{"formula": "HfMoO4", "sg": "Cmmm", "xc": "r2SCAN", "remark": "the magnetic order is undecided", "net spin moment [μB/atom]": 0.33}
{"formula": "inverse perovskite Ba3PbO", "xc": "r²SCAN+rVV10", "net spin moment [μB/atom]": 0.00}
{"formula": "Ag2HgSiSeS3", "sg": "Pmn21", "xc": "HSE06", "net spin moment [μB/atom]": 0.00}
{"formula": "1T-PdSe2", "sg": "P-3m1", "xc": "r2SCAN", "net spin moment [μB/atom]": 0.00}
{"formula": "ordered In0.5Ga0.5N", "sg": "Pmc21", "xc": "r2SCAN", "net spin moment [μB/atom]": 0.00}
{"formula": "LiInGe2O6", "sg": "C2/c", "xc": "r²SCAN+rVV10", "net spin moment [μB/atom]": 0.00}
{"formula": "CaBi2Se4", "sg": "R-3m", "xc": "r2SCAN", "net spin moment [μB/atom]": 0.00}
{"formula": "AgHg2GaSe2S2", "sg": "Cm", "xc": "r²SCAN+rVV10", "net spin moment [μB/atom]": 0.00}
{"formula": "CoCuAl3", "sg": "P3m1", "xc": "r2SCAN", "net spin moment [μB/atom]": 0.00}
{"formula": "InGeBi", "sg": "Pnma", "xc": "r²SCAN+rVV10", "net spin moment [μB/atom]": 0.00}
{"formula": "Ag2MgSnSe2S2", "sg": "C2", "xc": "r²SCAN+rVV10", "net spin moment [μB/atom]": 0.00}
{"formula": "ordered Mg0.6Hg0.4Se", "sg": "I-4m2", "xc": "r2SCAN", "net spin moment [μB/atom]": 0.00}
{"formula": "AgMgGaTe3", "sg": "C2221", "xc": "HSE06", "net spin moment [μB/atom]": 0.00}
{"formula": "Ba4Ta2O9", "sg": "C2/c", "xc": "HSE06", "net spin moment [μB/atom]": 0.00}
{"formula": "wurtz-kesterite Li2ZnGeSe4", "xc": "r2SCAN", "net spin moment [μB/atom]": 0.00}
{"formula": "Bi4TeSe2", "sg": "R-3m", "xc": "r²SCAN+D4", "net spin moment [μB/atom]": 0.00}
{"formula": "NOBr", "sg": "P21/c", "xc": "optB86b-vdW", "net spin moment [μB/atom]": 0.00}
{"formula": "Ba3Zn2P4", "sg": "C2/m", "xc": "r²SCAN+rVV10", "net spin moment [μB/atom]": 0.00}
{"formula": "TiSeBr", "sg": "P21/m", "xc": "r²SCAN+D4", "net spin moment [μB/atom]": 0.00}
{"formula": "La3As2O", "sg": "Pnma", "xc": "r²SCAN+rVV10", "net spin moment [μB/atom]": 0.00}
{"formula": "K2AgP", "sg": "Cmcm", "xc": "HSE06", "net spin moment [μB/atom]": 0.00}
{"formula": "ordered Ba0.75Ca0.25Si2", "sg": "R32", "xc": "r2SCAN", "net spin moment [μB/atom]": 0.00}
{"formula": "Lu6FeBi2", "sg": "P-62m", "xc": "r²SCAN+rVV10", "net spin moment [μB/atom]": 0.10}
{"formula": "BaYAgSe3", "sg": "Cmcm", "xc": "r²SCAN+rVV10", "net spin moment [μB/atom]": 0.00}